compound	symmetry	case	method	hydrolysis energy (forming H₂Te) [eV per H₂O]
Mg₈Hg₃TcTe₁₂	#1	anion: Te	r2SCAN+rVV10	-0.59